formula, symmetry, theory, remark, magnetization M [μ_B/atom]
rhombohedral Sn3Au2CuSb3, "R3m, No. 160", r2SCAN, -, 0.00
triclinic WNa4O5, "P-1, No. 2", r²SCAN+rVV10, -, 0.00
cubic MgBiBa2O6, "Fm-3m, No. 225", r2SCAN, -, 0.10
KLi3O2, I4/mmm, PBE, -, 0.00
cubic CeRb2Cl6, "Fm-3m, No. 225", r²SCAN+rVV10, -, 0.00
TmRh3B2, P6/mmm, r2SCAN, 4f moments left out, 0.00
tetragonal MgBaPF, "P4/nmm, No. 129", r2SCAN, -, 0.00
monoclinic IrRhO4, "P21/c, No. 14", PBEsol, -, 0.00
cubic La4As3, "I-43d, No. 220", r²SCAN+rVV10, -, 0.00
PtAu2Te6, P-31m, r²SCAN+rVV10, -, 0.00
tetragonal Be3Ni5H, "P4/mmm, No. 123", r2SCAN, -, 0.00
orthorhombic YLuS3, "Imm2, No. 44", r²SCAN+rVV10, -, 0.00
trigonal BiPbTl, "P3m1, No. 156", r²SCAN+rVV10, -, 0.00
monoclinic RbInO4H4, "C2, No. 5", r2SCAN, -, 0.00
K2BrClF2, C2/m, r²SCAN+rVV10, -, 0.00
orthorhombic AlGeF7, "Imma, No. 74", r2SCAN, -, 0.00
triclinic W4CsS8, "P-1, No. 2", r2SCAN, -, 0.00
rock-salt barium telluride, -, r²SCAN+rVV10, -, 0.00
cubic Sc4Ge3, "I-43d, No. 220", r2SCAN, -, 0.00
monoclinic RbInC2O6, "C2/c, No. 15", HSE06, -, 0.00
CaMg4O5, R-3m, HSE06, -, 0.00
cubic IrZrH6, "F-43m, No. 216", r2SCAN, the magnetic order is undecided, 0.02
tetragonal Th3Sb2Te, "I4/mmm, No. 139", r²SCAN+rVV10, -, 0.00
monoclinic Li2GeS2, "P21/m, No. 11", r2SCAN, -, 0.00